First-principles data

[DFT-PBE] tetragonal platinum monosulfide in No. 131: theoretical smallest direct gap = 0.358 eV; vs experiment: optical gap = 0.8 eV (tetragonal, B17, polycrystal)
[hybrid DFT (HSE06)] AsSbSeTe2, nanosheet: theoretical smallest direct gap = 0.944 eV
[WC] HfZr2S6, nanosheet, in-plane uniaxial ε = +3%, ⊥ shortest lattice translation: theoretical smallest direct gap = 1.143 eV
[DFT-PBEsol] orthorhombic Sr3ZrSn2O9 in No. 65, (010) in-plane biaxial strain of +2%, no out-of-plane cell relaxation: theoretical smallest direct gap = 2.543 eV
[PW91] trigonal GeSi2 in No. 156, under uniaxial strain of +2% in the [0001] direction, other dimensions fixed: theoretical smallest direct gap = 1.106 eV
[HSEsol] zinc-blende hafnium monocarbide: theoretical smallest direct gap = 0.880 eV
[hybrid DFT (HSE06)] monoclinic Pb4SnS2Te3 in No. 12, under biaxial strain of +0.5% in the (001) plane: theoretical smallest direct gap = 0.450 eV
[DFT-PBE] monoclinic sodium hydroxide: theoretical smallest direct gap = 2.870 eV
[HSEsol] ordered Hf0.8Zr0.2Se2, nanosheet: theoretical smallest direct gap = 1.291 eV
[GW (G0W0@PBEsol)] monoclinic ordered CsAl0.5Ga0.5S2 in No. 5: theoretical smallest direct gap = 4.975 eV
[GLLB-SC] orthorhombic ordered PbZr0.5Hf0.5O3 in No. 25: theoretical smallest direct gap = 4.699 eV
[DFT-PBEsol] wurtzite germanium carbide, initial structure: wurtzite: theoretical smallest direct gap = 2.904 eV
[PBE0@PBE] β-Pb3P2O8: theoretical smallest direct gap = 5.558 eV
[DFT (r2SCAN)] orthorhombic Ba2PdO3 in No. 71, under biaxial strain of -1.5% in the (001) plane: theoretical smallest direct gap = 0.930 eV
[hybrid DFT (HSE06)] monoclinic HfPtS4 in No. 10: theoretical smallest direct gap = 1.898 eV
[HSE06@PBE] orthorhombic niobium(V) oxide in No. 65, +1.2% [100] uniaxial strain: theoretical smallest direct gap = 4.006 eV; vs experiment: unstrained Nb2O5 (orthorhombic, Pbam): band gap = 3.5 eV